First-principles data

formula & case & method & remark & adsorbate binding energy Eb (more negative = stronger binding) [eV] \\
\hline
Mo(CO)6/amorphous SiO2 adsorption system, dried surface with strained, exposed silicon and 1.4 free OH per nm² & non-dissociative adsorption, θ = 0.69 nm⁻² & RPBE-D3//r2SCAN+rVV10 & the same calculation in r2SCAN+rVV10 missed its lab check; one small patch, and a learned potential made the glass; the surface is metastable, as it has a lower form & -0.57 \\